Calculated properties

With DFT-r2SCAN, we obtain for silicon replacing bismuth (Si_Bi) (6-fold site) in beta-bismuth orthoniobate (1 out of 4) a computed gap between filled and empty levels of 1.323 eV.
Calculations on copper replacing iron (Cu_Fe) in Fe₂MnSnN [P4/mmm, tetragonal] (1 out of 12) with vdW-DF2 (remark: doubtful: it includes the strain energy of another functional's geometry) yield a substitution energy of 1.3 eV.
Calculations on tin replacing hafnium (Sn_Hf) (site 2 of 2) in Hf₅NbN₆ [R32, rhombohedral] (with 20% tin) with DFT-PBEsol yield a density of states within about 0.4 eV of the Fermi level of 0.309 states/eV per atom.
Calculations on a (101)-oriented surface of La₅Ag₄Cu [P4/mmm, tetragonal] (d_slab = 10.8 Å) with DFT-r2SCAN yield a mean distance to the nearest neighbour of 3.096 Å, a distance between the film's outermost nuclei of 10.22 Å and a shortest distance between two atoms of 2.890 Å.
With r2SCAN+rVV10, we obtain for Ba₃PtPd₄Au₄ [P2, monoclinic] a formation energy of -0.6 eV/atom.
Calculations on BeZnTe₂ [P3m1, trigonal] with DFT-PBEsol yield a volume of 25 Å³/atom.
With PBEsol+DMFT, we obtain for nitrogen replacing oxygen (N_O) (site 3 of 6) in BaV₃O₈ [P2₁/m, monoclinic] (1 out of 32) a largest lasting moment of a d shell in the paramagnet of 0.915 μB and a largest instantaneous moment of a d shell of 1.613 μB.
With SCAN+rVV10, we obtain for YAu [P2₁/m, monoclinic] a density of states within about 0.4 eV of the Fermi level of 0.663 states/eV per atom.
Calculations on a neutral silver-on-lithium antisite defect (Ag_Li) in LiAgBi₂Se₄ [P2/m, monoclinic] (32 atoms per supercell) with DFT-HSE06 yield a computed widest gap near the Fermi level of 0.855 eV and a computed gap between filled and empty levels of 0.855 eV.
Calculations on a neutral interstitial carbon atom (Cᵢ) in CoNi₂Sb [P4/mmm, tetragonal] (32-atom supercell, referenced to the pure elements) with PET-OMat-S (machine-learned potential) yield a formation energy of 0.4 eV.
Calculations on sulfur replacing oxygen (S_O) in scandium oxide fluoride [Pnma, orthorhombic] (1 out of 16) with DFT-HSE06 yield a substitution energy of 4.7 eV.
Calculations on the (11-20) surface of NaLiBe2As2 [P-3m1] (9.5 Å film) with DFT-r2SCAN yield an electron affinity of 3.1 eV.